vdW-DF3-opt1 run on HfTiMoSi6 in P2 finished: D(E) averaged from about 0.4 eV below to about 0.4 eV above EF = 0.292 states/eV per atom